At the HISS level, an O vacancy near the interface of amorphous HfO2 on monolayer WSe2 (2.0 Å into the amorphous HfO2 from interface 2, at a site bonded to 3 Hf) (remark: one site in one model; shallow levels aren't counted; the defect moves or rebonds away from this site; a lower structure may be missing) shows a stable charge with the Fermi level at the VBM of monolayer WSe2 of 2 e and a stable charge with the Fermi level at the CBM of monolayer WSe2 of 0.00 e.